According to r²SCAN, hexagonal Ba2Ag3Sn6 in No. 189 has an interband ε2 (3 eV) of 15 and an interband ε2 (5 eV) of 4.0. At the r²SCAN+rVV10 level, TlCuMnTe2Se in P21/m shows a field gradient Vzz (Mn) of 0.54 ×10²¹ V/m², a field gradient's asymmetry (Mn) of 0.18, a quadrupole coupling size (Mn) of 4.32 MHz, a highest NQR line (Mn) of 1.29 MHz, a field gradient Vzz (Se) of -3.04 ×10²¹ V/m² and a field gradient's asymmetry (Se) of 0.62. At the r²SCAN+rVV10 level, triclinic YPSe2S2 in No. 2 shows an elastic constant (C45) of 0.0 GPa, an elastic constant (C46) of -2.7 GPa and an elastic constant (C56) of 3.1 GPa. According to r²SCAN, La2O2ICl in P4mm has an electron density of states mass of 1.1 m_e, an effective density of conduction states at 300 K of 2.9e+19 per cm³, a distance to the next conduction band of 0.42 eV, a hole mass of 1.1 m_e, a hole density of states mass of 3.2 m_e and an effective density of valence states at 300 K of 1.4e+20 per cm³. According to r²SCAN, rhombohedral YV6Sn4 in No. 166 has a mean Bader charge (Y) of 1.55 e, a mean Bader charge (V) of 0.51 e and a mean Bader charge (Sn) of -1.15 e. At the r²SCAN+U+rVV10 shifted to the HSE06 gap level, rhombohedral Mn3SnCl8 in No. 166 shows a refractive index at long wavelengths of 1.92, an electronic permittivity of 3.67, a refractive index at 589 nm of 1.97, a birefringence at long wavelengths of 0.083, a birefringence at 589 nm of 0.091 and a Abbe number of 25. At the r²SCAN level, orthorhombic CrNi2Si3 in No. 26 shows a resistivity times mean free path along worst axis of 72.4 ×10⁻¹⁶ Ω m². At the r²SCAN level, monoclinic SrGaSn3 in No. 12 shows an interband ε2 (0.5 eV) of 88, an interband ε2 (0.75 eV) of 66, an interband ε2 (1 eV) of 42, an interband ε2 (1.25 eV) of 35, an interband ε2 (1.5 eV) of 27 and an interband ε2 (2 eV) of 22. At the r²SCAN level, Y2Pd3Al in P63/mmc shows a states at the Fermi level of 0.58 per eV per atom. According to r²SCAN, tetragonal SmPtSi in No. 109 has a colour CIELAB (L*) of 76, a colour CIELAB (a*) of 0.00, a colour CIELAB (b*) of 16 and a colour CIELAB (C*) of 16. According to r²SCAN, orthorhombic ordered Ta1.5Nb0.5Ru in No. 65 has an electrons per atom (filled shells, Ta 5d) of 3.8, a band centre from the Fermi level (filled shells, Ta 5d) of -2.97 eV, an electrons per atom (filled shells, Nb 4d) of 4.5, a band centre from the Fermi level (filled shells, Nb 4d) of -2.22 eV, an electrons per atom (filled shells, Ru 4d) of 7.3 and a band centre from the Fermi level (filled shells, Ru 4d) of -3.45 eV. According to r²SCAN, VMoGaC in P63mc has a unscreened plasma energy of free electrons of 3.93 eV, a least unscreened plasma energy over polarisations of 1.71 eV, a lowest plasmon of 20.12 eV, a sunlight absorbed by an opaque piece of 47 %, a daylight through a 10 nm film of 23 % and a width of hyperbolic range of 0.00 eV. At the HSE06 level, orthorhombic SrLa2Te4 in No. 74 shows a theoretical least direct gap of 1.49 eV, a theoretical band gap with spin-orbit coupling of 1.22 eV and a theoretical least direct gap with spin-orbit coupling of 1.22 eV. According to HSE06, monoclinic Y6PtSe5 in No. 12 has a theoretical band gap of 0.00 eV. At the r²SCAN level, rock-salt titanium carbide in No. 225 shows a mean Bader charge (Ti) of 1.79 e and a mean Bader charge (C) of -1.79 e. According to r²SCAN, orthorhombic SrMg4Ag in No. 51 has a states at the Fermi level per eV per atom of its element (Sr 4d) of 0.95 and a states at the Fermi level per eV per atom of its element (Ag 4d) of 0.022. At the r²SCAN+U level, monoclinic RbAgPuCl5 in No. 15 shows a net moment of 0.62 μB/atom. According to r²SCAN+U, monoclinic Tl2MgV3F12 in No. 12 has a net moment of 0.39 μB/atom. At the r²SCAN level, orthorhombic Gd2TiO5 in No. 62 shows a mean electron mass of 4.30 m_e. According to r²SCAN+rVV10, Ba4OI6 in P63mc has an electron mass (in the ab plane) of 2.3 m_e and an electron mass (along c) of 1.7 m_e. At the r²SCAN level, Ag2Cr3NbS8 in P2221 shows a distance to the next valence band of its spin of 0.04 eV. According to r²SCAN+U, monoclinic SrCaCuO3 in No. 12 has a mean Bader charge (Sr) of 1.55 e, a mean Bader charge (Ca) of 1.56 e, a mean Bader charge (Cu) of 0.96 e and a mean Bader charge (O) of -1.36 e. At the r²SCAN shifted to the HSE06 gap level, monoclinic Li4GaIrO6 in No. 5 shows an onset of direct absorption at 10 per μm of 1.44 eV and an efficiency of an ideal solar cell 0.5 μm thick by direct absorption of 31.2 %. According to r²SCAN, YPd5Al2 in I4/mmm has a unscreened plasma energy of free electrons of 4.08 eV, a least unscreened plasma energy over polarisations of 3.23 eV, a sunlight absorbed by an opaque piece of 46 %, a daylight through a 10 nm film of 26 %, a width of hyperbolic range of 0.00 eV and a mean interband ε2 from 800 to 2500 nm of 26. At the r²SCAN+rVV10 level, UHICl in R3m shows a theoretical least direct gap of 1.08 eV and a theoretical band gap with spin-orbit coupling of 0.93 eV. According to r²SCAN, Cr3Mn3Ni16Si7 in R3m has an electrons per atom (filled shells, Si 3p) of 3.3 and a band centre from the Fermi level (filled shells, Si 3p) of -4.71 eV. According to r²SCAN shifted to the HSE06 gap, monoclinic ordered NbIrGe0.5Si0.5 in No. 6 has a theoretical onset above band gap of 0.65 eV, an onset of direct absorption at 10 per μm of 2.22 eV, a direct absorption at 589 nm of 7.2 per μm and an efficiency of an ideal solar cell 0.5 μm thick by direct absorption of 15.2 %. At the r²SCAN level, hexagonal K2Ni12As7 in No. 174 shows a theoretical band gap of 0.00 eV. At the r²SCAN+U level, trigonal AlVWO6 in No. 163 shows a field gradient Vzz (Al) of 0.061 ×10²¹ V/m², a field gradient's asymmetry (Al) of 0.00, a quadrupole coupling size (Al) of 0.216 MHz, a highest NQR line (Al) of 0.065 MHz, a field gradient Vzz (V) of 7.76 ×10²¹ V/m² and a field gradient's asymmetry (V) of 0.00. At the r²SCAN level, Hf2Zr2Ti3 in C2/m shows an interband ε2 (3 eV) of 16 and an interband ε2 (5 eV) of 7.3. According to r²SCAN, SrMg2Au2 in P4/mmm has an energy of formation of -0.60 eV/atom. According to r²SCAN, orthorhombic MoAlB4 in No. 71 has a shear modulus of 169 GPa, a Young's modulus of 416 GPa, a Poisson ratio of 0.23, a density of 5.38 g/cm³, a hydrostatic bulk modulus of 250 GPa and a universal anisotropy index of 0.36.